Simulation summary

Formula & Symmetry & measured & Method & ρ$_{calc}$ [g/cm³] & Energy relative to competing phases [meV per atom] & Cohesive energy of the solid [eV atom⁻¹] \\
\hline
monoclinic lanthanum disilicate (La$_{2}$Si$_{2}$O$_{7}$) & C2/m & La2Si2O7 (type G (pseudo-orthorhombic, P21/n), P21/c): density 4.71 g/cm³ (powder, X-ray density) & DFT (r2SCAN) & 4.58 & 62 & 6.80 \\